Formula; Space group; System; Method; Computed Eg [eV]; observed
ZrHfGe2Sb2; P4mm; -; HSE; 0.0; -
La4AsTe3; Cmmm; -; HSE; 0.0; -
CuAl2-type AgIn2; -; at p = 1 GPa; HISS; 0.0; AgIn2 (C16, I4/mcm) at ambient pressure: band gap = 0 eV (a metal, no gap)
La3YBi4; Cmmm; shear strain of +6.75% between the [100] and [001] directions; AM05; 0.0; -
SrSnBr4; P2/m; -; HSE; 3.3; -
CsAuHgTe2; Cmme; -; sX-LDA; 1.4; -
MgWS4; C2/c; -; HSE; 1.3; -
BaSi2; P6/mmm; -; DFT-LDA; 0.0; BaSi2 (phase not stated): band gap = 1.3 eV (indirect, approximate)
Zn6S5Te; Cm; +2% uniaxial deformation along [010]; DD-RSH-CAM; 2.4; -
WMoSn; I4/mmm; +1% biaxial strain in the (001) plane, other dimensions held; HSE12s; 0.0; -
Ga2Al2NP3; C2; -; GGA-PBEsol; 0.9; -
cotunnite (PbCl2); Pnma; -; DD-r2SCANH; 5.5; band gap = 4.88 eV (orthorhombic, 298 K)
CsRbCaBrI3; Imm2; -; r²SCAN; 4.5; -
KNaSe; P4/nmm; -; HSE; 3.0; -
Pb2HfSnO6; R3; -; HSE; 4.1; -
SiSn; P-6m2; -; M06-SX; 0.7; -
KRuF6; R-3; -; HISS; 5.1; -
Ca2HfZrAs4; P2/m; -; GGA-PBEsol; 0.0; -
Mg3CdSSeTe2; Cm; at p = 1 GPa; TASK; 3.2; -
CaZrPd2; P4/mmm; -; HSE; 0.0; -
In4As3P; Cm; -; HSE; 0.6; -
In2Al2P3As; P3m1; keeping the Ga2Al2P3As lattice; r2SCAN+rVV10; 1.2; -
ferroelectric orthorhombic HfO2; -; uniaxial strain ∥ [010]: -3%, transverse dimensions constant; mBJ; 6.1; unstrained HfO2 (monoclinic, P21/c): band gap = 6.0 eV (approximate)
YPt3P; P4mm; -1% biaxial strain in the (001) plane; HSEsol; 0.0; -